Compound, Space group, System, Method, Remark, Result, experiment
hexagonal MnNiGe, P63/mmc, -, PBE, -, lattice parameter along the a axis 4.077 Å; unit cell dimension c 5.261 Å, "a = 4.066, c = 5.391 Å (MnGeNi type, hexagonal)"
Fe, -, "(0001) film, about 10 Å thick, with Co for the outermost Fe", LDA, doubtful, magnetization M 0.74 μ_B/atom, -
MnCoF4 (manganese cobalt fluoride), Cmm2, "neutral Mn on the Co site, 24-atom supercell, referenced to the pure elements", PBE, doubtful, formation energy E_f -1.71 eV, -
Fe2CoNi intermetallic, P4/mmm, -, PBEsol, -, lattice parameter along the a axis 2.874 Å; unit cell dimension c 5.311 Å; ρ 8.677 g cm⁻³, -
sulphotsumoite (Bi3Te2S), -, -, HSE06, "doubtful: the step to a band edge, which was taken from another method's bands, may not hold here", calculated E_gap (HOMO-LUMO) 0.082 eV, -
rock-salt LuN, -, "(001) surface plane, 11.9 Å thick layer", HSE06+D3(BJ), -, CBM depth below vacuum 2.80 eV, -
TiO2 (titanium oxide), -, "thin film exposing the (110) face, film thickness ~10 Å", PBE, -, calculated lowest direct bandgap 1.401 eV, -
CdZnSe2 (cadmium zinc selenide), R3m, "neutral vacant Zn site, 28 atoms per supercell", r²SCAN, -, average outward displacement of the defect's nearest neighbors -0.030 Å; greatest distance moved by any host atom 0.215 Å, -